Computed values

PBEsol+DMFT run on CuRu2W (Fm-3m) finished: largest lasting moment of a d shell in the paramagnet = 0.105 μB, largest instantaneous moment of a d shell = 1.506 μB, mass enhancement of the quasiparticles = 1.119
PBEsol run on ordered In0.75Al0.25As0.75Sb0.25 (Pmm2) finished: lowest optical phonon at the zone centre (negative if imaginary) = 38.85 cm⁻¹
r2SCAN run on Al2BAs3 (P3m1), uniaxially strained by +0.5% along [0001] finished: energy relative to the unstrained cell = 0.291 meV/atom, uniaxial stress, positive in tension = 0.929 GPa
HSE06 run on Ag3V (Pm-3m) finished: bulk modulus = 84 GPa
optB88-vdW run on Tl2SeI4 (I4/mmm) finished: elastic Debye temperature = 105.0 K
PBEsol run on PdTl2Cl3Br (Amm2), uniaxially strained by +0.8% along [001] finished: volume = 30.4 Å³ per atom
PBEsol run on Pd2Co5Mn (I4/mmm) finished: lowest optical phonon at the zone centre (negative if imaginary) = 66.40 cm⁻¹
r2SCAN run on BaAl2O4 (C2), -2.4% uniaxial strain along [001] finished: static permittivity = 11.8
PBEsol run on ordered SrScIn0.25Ga0.75 (I4mm) finished: bulk modulus = 39 GPa
PBEsol run on GaAlB2P4 (Amm2) finished: longitudinal speed of sound in a polycrystal = 8.288 km/s, transverse speed of sound in a polycrystal = 4.941 km/s, elastic Debye temperature = 652.0 K
LDA run on InHg2CuSe4 (I-4) (remark: doubtful: it includes the strain energy of another functional's geometry) finished: energy of formation = -0.31 eV per atom
PBEsol run on CdTl2GeS4 (I-42m) finished: lowest optical phonon at the zone centre (negative if imaginary) = 22.21 cm⁻¹